First-principles data

* monoclinic (P21/c) HfO2 with Si on 12.5% of the cation sites, with the dopants clustered on neighbouring sites, stress-free, Hf28Si4O64 cell: r2SCAN+rVV10 (remark: the monoclinic phase is strongly distorted) monoclinic angle 97.5 degrees, volume per cation site 33.34 Å³
* N-doped monoclinic Hf0.5Zr0.5O2 (P21/c) with N on 6.25% of anion sites and charge-compensating vacancies on 3.12% of O sites, fully relaxed, single Hf16Zr16O58N4 SQS: r2SCAN+rVV10 monoclinic angle 99.6 degrees, volume per cation site 34.89 Å³
* monoclinic HfO2, space group P21/c, with Ce substituted on 6.25% of the cation sublattice, in-plane lattice fixed to the polar phase's (001) plane at -3% biaxial strain, most stable orientation of this phase, one Hf30Ce2O64 special quasirandom structure: r2SCAN+rVV10 monoclinic angle 97.5 degrees, volume per cation site 33.43 Å³, mean in-plane stress (positive if tensile) -14.7 GPa
* monoclinic (P21/c) HfO2 with Fe on 12.5% of the cation sites and compensating vacancies on 3.12% of the O sites, stress-free, one quasi-random Hf28Fe4O62 cell: r2SCAN+rVV10 monoclinic angle 99.3 degrees, volume per cation site 34.03 Å³, net spin moment of the cell (from a start with parallel spins) 20 μB
* monoclinic ZrO2, space group P21/c, with Sn substituted on 3.12% of the cation sublattice, fully relaxed, single Zr31SnO64 SQS: r2SCAN+rVV10 monoclinic angle 99.1 degrees, volume per cation site 35.02 Å³
* monoclinic HfO2, space group P21/c, doped with scandium (18.8% of cation sites) and containing 4.69% compensating oxygen vacancies, fully relaxed, single Hf26Sc6O61 SQS: r2SCAN+rVV10 monoclinic angle 99.5 degrees, volume per cation site 34.20 Å³
* monoclinic ZrO2, space group P21/c, with Si substituted on 6.25% of the cation sublattice, in-plane lattice fixed to the polar phase's (001) plane at +3% biaxial strain, most stable orientation of this phase, one Zr30Si2O64 special quasirandom structure: r2SCAN+rVV10 monoclinic angle 100.2 degrees, volume per cation site 35.78 Å³, mean in-plane stress (positive if tensile) 5.4 GPa
* monoclinic HfO2, space group P21/c, with Si substituted on 6.25% of the cation sublattice, in-plane lattice fixed to the polar phase's (001) plane at -3% biaxial strain, most stable orientation of this phase, one Hf30Si2O64 special quasirandom structure: r2SCAN+rVV10 monoclinic angle 97.3 degrees, volume per cation site 32.87 Å³, mean in-plane stress (positive if tensile) -9.8 GPa